Calculated properties

| Crystal | Symmetry | Theory | Result |
|---|---|---|---|
| Cu2V3(P5TeO20)(PO4) | P1 | r2SCAN+U | electrons per atom (filled shells, O 2p) 5.0; band centre from the valence band top (filled shells, O 2p) -4.57 eV; electrons per atom (filled shells, Te 5s) 1.6; band centre from the valence band top (filled shells, Te 5s) -10.04 eV; electrons per atom (filled shells, Te 5p) 1.7; band centre from the valence band top (filled shells, Te 5p) -7.13 eV |
| Ca$_{2}$ScInO$_{5}$ | Cmc2$_{1}$ | r²SCAN | mean electron effective mass 0.42 electron masses |
| Rb$_{3}$GdSb$_{2}$O$_{6}$ | P-3m1 | r²SCAN | electrons per atom (filled shells, Rb 4p) 6.0; band centre from the valence band top (filled shells, Rb 4p) -9.86 eV; electrons per atom (filled shells, Gd 5d) 1.3; band centre from the valence band top (filled shells, Gd 5d) -2.80 eV; electrons per atom (filled shells, Gd 4f) 7.1; band centre from the valence band top (filled shells, Gd 4f) -2.70 eV |
| HgI$_{3}$ | C2 | r2SCAN+rVV10 | elastic constant (C46) -1.1 GPa |
| Sc$_{6}$PtAs$_{2}$ | P-62m | r²SCAN | permittivity at 633 nm (ε1) -2.2; permittivity at 633 nm (ε2) 13 |
| C$_{10}$H$_{10}$O$_{7}$ | P-1 | r2SCAN+rVV10 | electron density of states mass 5.3 m_e; effective density of conduction states at 300 K 3.1e+20 per cm³; distance to the next conduction band 0.07 eV; hole mass 16 m_e; hole density of states mass 13 m_e; effective density of valence states at 300 K 1.2e+21 per cm³ |
| CeMgPd$_{5}$P$_{2}$ | P4/mmm | HSE06 | calculated band gap 0.00 eV |
| CsYZnO3 | Cmcm | r²SCAN | formation energy -2.46 eV per atom |
| Cs$_{2}$Cu$_{2}$HgCl$_{6}$ | C2/m | r2SCAN+rVV10 | mean Bader basin volume (Cs) 37.7 Å³; mean Bader basin volume (Cu) 14.4 Å³; mean Bader basin volume (Hg) 20.2 Å³; mean Bader basin volume (Cl) 29.9 Å³ |
| NaCePdSe$_{3}$ | P2$_{1}$/m | r2SCAN+rVV10 | mean Bader basin volume (Na) 10.1 Å³; mean Bader basin volume (Ce) 19.4 Å³; mean Bader basin volume (Pd) 19.5 Å³; mean Bader basin volume (Se) 34.1 Å³ |
| MgNiGe$_{2}$O$_{6}$ | C2/c | r2SCAN+U | electron density of states mass 0.36 m_e; effective density of conduction states at 300 K 5.5e+18 per cm³; distance to the next conduction band of its spin 1.38 eV; hole mass 6.7 m_e; hole density of states mass 7.2 m_e; effective density of valence states at 300 K 4.8e+20 per cm³ |
| AgAsSeS | Pm | r²SCAN | formation energy -0.14 eV per atom |